{"formula": "HfP4V6", "sg": "P-6m2", "case": "point defect v_P^{×} (6-fold site), 33-atom cell", "xc": "HSE12s", "electronic DOS in a window of about ±0.4 eV centered on the Fermi energy [states/eV per atom]": 0.549}
{"formula": "AgCuF6K2", "sg": "I4/mmm", "case": "point defect V_K^{×}, 30-atom cell", "xc": "v2-sregTM", "remark": "doubtful: the cells may differ in a second way, such as a distortion that only some of them made, so their differences needn't come from the stated change", "electronic DOS in a window of about ±0.4 eV centered on the Fermi energy [states/eV per atom]": 0.300}
{"formula": "dichromium carbide (Cr2C)", "sg": "I4/mcm", "xc": "MN12-SX", "electronic DOS in a window of about ±0.4 eV centered on the Fermi energy [states/eV per atom]": 0.509}
{"formula": "Ca2Ir3V", "sg": "P63/mmc", "case": "point defect v_Ca^{×}, 36-atom cell", "xc": "MVS", "electronic DOS in a window of about ±0.4 eV centered on the Fermi energy [states/eV per atom]": 0.651}
{"formula": "Ta4InPbC2", "sg": "Amm2", "xc": "PBEsol", "electronic DOS in a window of about ±0.4 eV centered on the Fermi energy [states/eV per atom]": 0.442}
{"formula": "Ag5Pt7", "sg": "P2/m", "xc": "r²SCAN", "electronic DOS in a window of about ±0.4 eV centered on the Fermi energy [states/eV per atom]": 0.795}
{"formula": "Pt2Se5TaTe", "sg": "Cm", "case": "point defect Sb_Te, 1 in 6", "xc": "rev-vdW-DF2", "remark": "doubtful: the cells may differ in a second way, such as a distortion that only some of them made, so their differences needn't come from the stated change", "electronic DOS in a window of about ±0.4 eV centered on the Fermi energy [states/eV per atom]": 0.252}
{"formula": "AgCu2Al2In2", "sg": "Amm2", "xc": "TM", "electronic DOS in a window of about ±0.4 eV centered on the Fermi energy [states/eV per atom]": 0.369}
{"formula": "BaGe3Sr", "sg": "C2/c", "case": "point defect Al_Ge (site 2 of 3), 1 in 18", "xc": "PBEsol", "electronic DOS in a window of about ±0.4 eV centered on the Fermi energy [states/eV per atom]": 0.457}
{"formula": "Ge3MoNi2", "sg": "Pmc21", "case": "point defect Al_Ge (next to 4 Mo and 2 Ni), 1 in 12", "xc": "r²SCAN", "electronic DOS in a window of about ±0.4 eV centered on the Fermi energy [states/eV per atom]": 0.311}
{"formula": "PtCo2NiIrAl5", "sg": "Cm", "xc": "r²SCAN", "electronic DOS in a window of about ±0.4 eV centered on the Fermi energy [states/eV per atom]": 0.272, "spin polarization near the Fermi level [%]": 20.11, "maximum local spin moment [μ_B]": 1.303}
{"formula": "Fe4LaO12Sr3", "sg": "Im-3m", "xc": "PBEsol", "electronic DOS in a window of about ±0.4 eV centered on the Fermi energy [states/eV per atom]": 0.305, "maximum local spin moment [μ_B]": 2.735}
{"formula": "FeLa2O6Pd", "sg": "R-3", "case": "point defect Pt_Pd, 1 in 4", "xc": "HSE06", "remark": "not the ground state", "electronic DOS in a window of about ±0.4 eV centered on the Fermi energy [states/eV per atom]": 0.065, "spin polarization near the Fermi level [%]": -100, "total spin moment m_s of the cell [μ_B]": 16, "maximum local spin moment [μ_B]": 4.018}
{"formula": "AgAuHf", "sg": "P4/nmm", "case": "point defect Ni_Au, 1 in 8", "xc": "r²SCAN", "electronic DOS in a window of about ±0.4 eV centered on the Fermi energy [states/eV per atom]": 0.398}
{"formula": "GeZr2", "sg": "P31m", "case": "point defect V_Ge^{×} (site 1 of 2), 27-atom cell", "xc": "r2SCAN+rVV10", "electronic DOS in a window of about ±0.4 eV centered on the Fermi energy [states/eV per atom]": 0.788}
{"formula": "B6Rh8Sr3", "sg": "Fmmm", "case": "point defect N_B (5-fold site), 1 in 12", "xc": "PBEsol", "electronic DOS in a window of about ±0.4 eV centered on the Fermi energy [states/eV per atom]": 0.271}
{"formula": "YTa15Se8", "sg": "I4mm", "xc": "r²SCAN", "electronic DOS in a window of about ±0.4 eV centered on the Fermi energy [states/eV per atom]": 0.505}
{"formula": "HfTaNb4N6", "sg": "P-6m2", "case": "Bi substituting for Nb (site 1 of 2), 6.25% Bi", "xc": "HSE06", "electronic DOS in a window of about ±0.4 eV centered on the Fermi energy [states/eV per atom]": 0.186}
{"formula": "Ge4InPd3Sr2", "sg": "C222", "case": "point defect Sb_Ge (site 2 of 3), 1 in 12", "xc": "PBEsol", "electronic DOS in a window of about ±0.4 eV centered on the Fermi energy [states/eV per atom]": 0.418}
{"formula": "YPd6Al", "sg": "P4/mmm", "case": "neutral Y vacancy, 32-atom cell", "xc": "PBEsol", "electronic DOS in a window of about ±0.4 eV centered on the Fermi energy [states/eV per atom]": 0.792}
{"formula": "FeIr2Mg", "sg": "Fm-3m", "xc": "LDA", "electronic DOS in a window of about ±0.4 eV centered on the Fermi energy [states/eV per atom]": 0.620, "spin polarization near the Fermi level [%]": 40.77, "maximum local spin moment [μ_B]": 3.118}
{"formula": "Al6BaRh", "sg": "P4/mmm", "xc": "r2SCAN+SOC", "electronic DOS in a window of about ±0.4 eV centered on the Fermi energy [states/eV per atom]": 0.362}
{"formula": "CHfNTi", "sg": "Pmm2", "xc": "HSEsol", "electronic DOS in a window of about ±0.4 eV centered on the Fermi energy [states/eV per atom]": 0.208}
{"formula": "Cu3Ti5", "sg": "P4/mmm", "xc": "LDA", "electronic DOS in a window of about ±0.4 eV centered on the Fermi energy [states/eV per atom]": 0.967}
{"formula": "Zr3NbCo8", "sg": "R3m", "xc": "AM05", "electronic DOS in a window of about ±0.4 eV centered on the Fermi energy [states/eV per atom]": 1.334}
{"formula": "hexagonal BaFeO3", "case": "point defect V_O^{×} (site 2 of 2), 30-atom cell", "xc": "PBEsol", "electronic DOS in a window of about ±0.4 eV centered on the Fermi energy [states/eV per atom]": 0.323, "spin polarization near the Fermi level [%]": -67.98, "total spin moment m_s of the cell [μ_B]": 19.8, "maximum local spin moment [μ_B]": 3.343}
{"formula": "CaLaMg6", "sg": "P-6m2", "case": "point defect Mg_La^{×}, 48-atom cell", "xc": "PBEsol", "electronic DOS in a window of about ±0.4 eV centered on the Fermi energy [states/eV per atom]": 0.731}
{"formula": "Ba3Nb2S7", "sg": "I4/mmm", "xc": "HSE06", "electronic DOS in a window of about ±0.4 eV centered on the Fermi energy [states/eV per atom]": 0.215}
{"formula": "In2Pd9Ta", "sg": "I4/mmm", "xc": "HSE06", "electronic DOS in a window of about ±0.4 eV centered on the Fermi energy [states/eV per atom]": 0.197}
{"formula": "Nb3Sn2V4", "sg": "P-3m1", "case": "point defect Nb_V^{×} (next to 1 V), 36-atom cell", "xc": "r²SCAN", "remark": "doubtful: the cells may be in different spin or electronic states, so their differences needn't come from the stated change", "electronic DOS in a window of about ±0.4 eV centered on the Fermi energy [states/eV per atom]": 0.625, "spin polarization near the Fermi level [%]": -1.92, "total spin moment m_s of the cell [μ_B]": 0.759, "maximum local spin moment [μ_B]": 2.066}
{"formula": "Pt2Y3Zn9", "sg": "C2/m", "case": "point defect V_Y^{×} (next to 4 Pt and 12 Zn), 28-atom cell", "xc": "HSE06", "electronic DOS in a window of about ±0.4 eV centered on the Fermi energy [states/eV per atom]": 0.401}
{"formula": "α-dicobalt silicide", "xc": "HSEsol", "electronic DOS in a window of about ±0.4 eV centered on the Fermi energy [states/eV per atom]": 0.314, "spin polarization near the Fermi level [%]": -25.99, "maximum local spin moment [μ_B]": 1.390}